{"formula": "gaseous BMe2(CH2tBu)", "xc": "PBE0-D3(BJ)", "electric dipole moment [D]": 0.15, "highest occupied molecular orbital (HOMO) energy [eV]": -7.99, "calculated ΔE_HOMO-LUMO [eV]": 7.72, "vibrational zero-point energy [kJ mol⁻¹]": 594.4, "standard molar entropy at 298 K [J/(mol K)]": 428, "harmonic wavenumber of the most intense infrared absorption [cm^-1]": 3110}
{"formula": "Si(111):H (one H per top Si atom) after 2.6 nm⁻² of the H is displaced by F", "case": "1.15 nm² supercell", "xc": "r2SCAN+rVV10", "remark": "this method missed its lab check on level shifts", "HOMO level of the slab's upper half relative to vacuum [eV]": -5.51, "vacuum-referenced CBM projected on the upper half of the slab [eV]": -4.25}
{"formula": "cyclo-CCH(O)CCHCHCH adsorbed on Mo(111)", "xc": "rev-vdW-DF2", "net charge of the adsorbed species by Bader analysis [e]": -2.03, "work-function difference between the surface with and without the adsorbate, one adsorbate per 1.2 nm² [eV]": -0.20, "ω_max of the adsorbate (harmonic) [cm^-1]": 3095}
{"formula": "HCO(ads) on Ru(10-15)", "xc": "rev-vdW-DF2", "d(C_ads–Ru_surf), shortest [Å]": 2.08, "d(H_ads–Ru_surf), shortest [Å]": 1.89, "d(O_ads–Ru_surf), shortest [Å]": 2.16, "C–H bond length in the adsorbate [Å]": 1.20, "C–O bond length in the adsorbate [Å]": 1.37}
{"formula": "cubic Rh", "sg": "No. 225", "case": "ledge along [011] on the (100)-oriented surface, no reconstruction, monolayer-high, from the (5 -1 1) vicinal surface with 6.7 Å wide terraces", "xc": "LDA on rescaled PBEsol geometries", "remark": "the same calculation in r2SCAN+rVV10 missed its lab check", "energy to form one repeat length of step edge [meV]": 242, "formation energy per unit length of step edge [meV/Å]": 91.2}
{"formula": "amorphous mixed oxide of indium, gallium and zinc in the atomic proportions 2:2:1", "case": "O atom (bonded to 2 In and 2 Ga; 2.93 Å from the defect) at interstitial H (charge -1; as H on metal; nearest metals Ga at 1.5 Å, Ga at 2.5 Å, In at 2.6 Å, In at 3.0 Å and In at 3.1 Å)", "xc": "r2SCAN", "remark": "such values missed their lab check; a learned potential made the glass; usually not the lowest form at this charge; includes a lasting rearrangement of the glass", "electric quadrupole coupling constant C_Q of the O-17 nucleus [MHz]": -3.70, "asymmetry parameter of the nuclear quadrupole interaction": 0.67}
{"formula": "reaction H2* + Cl* → HCl* + H* on Si-terminated hexagonal MoSi2(10-11)", "xc": "harmonic transition-state theory on r2SCAN+rVV10//rev-vdW-DF2", "remark": "the same calculation in rev-vdW-DF2 missed its lab check on barriers; the surface itself rearranges", "log10 k_fwd (s⁻¹ per site, unit coverages) at 200 °C": -1.9, "log10 k_fwd (s⁻¹ per site, unit coverages) at 300 °C": 0.0, "log10 k_fwd (s⁻¹ per site, unit coverages) at 400 °C": 1.3, "log10 kb (s⁻¹ per site, unit coverages) at 300 °C": 7.8}
{"formula": "a-Al2O3 slab with 7.2 surface OH per nm²", "case": "reaction [C4H10O3Si]H* + MoCl5 → [C4H10O3Si]MoCl4* + HCl at a full inhibitor layer of butyltrihydroxysilane (bound by Si(nBu)(OH)3 + OH* → SiC4H11O3* + H2O; 3.6 per nm²), less one molecule per cell,, surface cell area 1.11 nm²", "xc": "r2SCAN+rVV10", "remark": "one patch of a glass that a learned potential made; the reference layer relaxed to a lower form; the slab has a lower form", "interatomic distance between the reacting hydrogen and chlorine atoms at the transition state [Å]": 1.48, "interatomic distance between the reacting molybdenum and oxygen atoms at the transition state [Å]": 1.99, "interatomic distance between the reacting oxygen and hydrogen atoms at the transition state [Å]": 1.33, "interatomic distance between the reacting molybdenum and chlorine atoms at the transition state [Å]": 2.60}
{"formula": "zincblende SiC", "case": "hydrogen-hydrogen pair (H_i–H_i), lowest-energy structure taken separately for each charge", "xc": "r2SCAN", "remark": "the pair may not be bound; not checked against measurements", "lowest principal value of the force dipole tensor at defect charge q = +2, Fermi level at the top of the valence band (positive when it dilates the crystal) [eV]": -0.7, "intermediate principal component of the defect elastic dipole in charge state +2, Fermi energy at the valence-band maximum, positive for a defect that expands the host [eV]": 10.5, "most positive principal value of the elastic dipole tensor for charge state +2, Fermi level pinned at the VBM (positive for an expansive defect) [eV]": 11.9}
{"formula": "cubic BN", "sg": "No. 216", "case": "nitrogen interstitial, charge state -1", "xc": "r2SCAN", "remark": "such values missed their lab check", "N 1s EB(defective) − EB(pristine) in the initial-state picture for an atom 0.0 Å from the defect centre [eV]": -3.58, "N 1s EB(defective) − EB(pristine) in the initial-state picture for an atom 1.3 Å from the defect centre [eV]": -3.57, "initial-state N 1s core-level shift (CLS) in binding energy vs. pristine bulk, mean over 4 atoms 2.3 Å from the defect centre [eV]": -0.98, "initial-state N 1s core-level shift (CLS) in binding energy vs. pristine bulk, mean over 4 atoms 2.6 Å from the defect centre [eV]": -0.55}
{"formula": "hydroxylated (0001) surface of wurtzite-type ZnO, bearing 5.6 bridging OH groups per square nanometre", "case": "reaction OH* + EtSH → SEt* + H2O (surface group's replacement), 1.08 nm² supercell", "xc": "ωB97M-V//r2SCAN+rVV10", "remark": "not checked against measurements; a higher saddle may lie on the way; the polar slab has an unscreened field; the product isn't quite the equation's; the saddle covers only a later part of the step", "activation energy from the start of the reaction path [eV]": 0.15, "ETS − E(separated reactants) [eV]": -1.61, "backward barrier from the adsorbed products [eV]": 0.03, "effective energy barrier including the desorption step (largest climb from any state to any later state) [eV]": 1.10}
{"formula": "Pca2_1 HfO2 (001) slab in vacuum (6 cation layers)", "case": "polar axis along c, uptake of 2 NH3 per face per 26 Å² cell, face polarity as cut", "xc": "r2SCAN on r2SCAN+rVV10 geometries", "remark": "not checked against measurements", "total energy of the corresponding bulk phase relative to the bulk m-phase (P21/c) [meV per cation]": 61.7}